First-principles data

Compound; Space group; Case; Method; Remark; Surface energy γ [J m-2]
rhombohedral Bi8AuPt3; R-3, #148; (0001)-oriented surface; r2SCAN; -; 0.65
hexagonal BN; -; (0001)-oriented surface; r2SCAN+rVV10; -; 0.21
orthorhombic WRb2O4; Pnma, #62; (100)-oriented surface; r2SCAN; perhaps lowered by a distortion; 0.26
trirutile WCr2O6; -; (100)-oriented surface; r2SCAN+U; -; 1.55
monoclinic MnMgP2O7; C2, #5; (010)-oriented surface; r2SCAN+U; -; 0.96
RbRhP; P4/nmm; (001) surface; r2SCAN; -; 0.16
YCuSi2; C2/m; (110) surface; r2SCAN; -; 1.29
orthorhombic Ba2NaO; Cmme, #67; (011)-oriented surface; r2SCAN+rVV10; perhaps lowered by a distortion; 0.30
tetragonal Ag2CaO4; I4_1/a, #88; (110)-oriented surface; r2SCAN+rVV10; -; 1.57
rhombohedral Ir3Ca2O8; R-3m, #166; (0001)-oriented surface; r2SCAN; -; 0.88
cubic InTi3B; Pm-3m, #221; (111)-oriented surface; r2SCAN; -; 2.36
MoB3; R-3m; (20-25) surface; r2SCAN; -; 3.11
hexagonal ZrYB4; P6/mmm, #191; (10-12)-oriented surface; r2SCAN; -; 2.37
orthorhombic AlFe2B2; Cmmm, #65; (101)-oriented surface; r2SCAN; -; 2.30
tetragonal AlY5Te4; I4/m, #87; (001)-oriented surface; r2SCAN; -; 0.51
monoclinic Hg2Sr5; C2/c, #15; (11-1)-oriented surface; r2SCAN; -; 0.45
tetragonal Bi2CdSr; I4/mmm, #139; (103)-oriented surface; r2SCAN; -; 0.45
cubic Mn23Lu6; Fm-3m, #225; (110)-oriented surface; r2SCAN; -; 1.68
double perovskite IrYSr2O6; P2_1/c, #14; (001)-oriented surface; r2SCAN; -; 1.23
Ta6Nb5Rh; Immm; (123) surface; r2SCAN; -; 2.47
Ba2CaAs2; Ibam; (211) surface; r2SCAN+rVV10; -; 0.67
TaI4; C2/m; (101) surface; r2SCAN+rVV10; -; 0.13
AlB2-type MgB2; P6/mmm; (0001) surface; PBEsol; -; 2.12
triclinic TeSe3O; P1, #1; (01-2)-oriented surface; r2SCAN+rVV10; may be polar; 0.37
monoclinic Sb3AsTe6; P2_1/m, #11; (20-5)-oriented surface; r2SCAN+rVV10; may be polar; 0.21
cubic Ti4Cu3CaO12; Im-3, #204; (211)-oriented surface; r2SCAN; -; 1.42
monoclinic Nb3LaO9; P2_1/m, #11; (10-2)-oriented surface; r2SCAN; -; 0.58
YPd2In; P63/mmc; (10-13) surface; r2SCAN; -; 1.20
tetragonal MnCdCa6O8; P4/mmm, #123; (201)-oriented surface; r2SCAN+U; -; 1.00
tetragonal GaPtNi2; P4/mmm, #123; (110)-oriented surface; r2SCAN; -; 1.84
CsCl-type SrS; -; (221)-oriented surface; r2SCAN; -; 0.57
orthorhombic Nb2Ba5O10; Cmc2_1, #36; (130)-oriented surface; r2SCAN; -; 0.74